Computed values

LAK on r²SCAN geometries predicts that an O vacancy holding one H (charge 0; as H on metal; the missing O was bonded to 1 In and 2 Ga; nearest metals Ga at 1.6 Å, In at 2.1 Å, Ga at 2.4 Å, In at 3.5 Å and Zn at 3.5 Å) in amorphous InGaZnO4 of low density (5.53 g/cm³) (remark: not checked against measurements; a learned potential made the glass; this form is never the stable one in HSE06) has an In, Ga and H hyperfine-induced ESR width (SD of the full spectrum about its centre) of 57.4 mT, an overall ESR hyperfine broadening from In, Ga and H nuclei (standard deviation σ, single dominant nucleus excluded) of 16.4 mT and a spin participation ratio (as a fraction of a cell of about 170 atoms) of 0.042.
LAK on r²SCAN geometries gives interstitial H (charge 0; as H on metal; nearest metals Zn at 1.7 Å, Zn at 2.0 Å, Ga at 3.0 Å, Ga at 3.1 Å and Ga at 3.1 Å) in a-Ga-Zn-O (cation ratio Ga:Zn = 1:1) (remark: not checked against measurements; a learned potential made the glass; this form is never the stable one in HSE06) an In, Ga and H hyperfine-induced ESR width (SD of the full spectrum about its centre) of 13.6 mT, an overall ESR hyperfine broadening from In, Ga and H nuclei (standard deviation σ, single dominant nucleus excluded) of 1.7 mT and a spin participation ratio (as a fraction of a cell of about 160 atoms) of 0.052.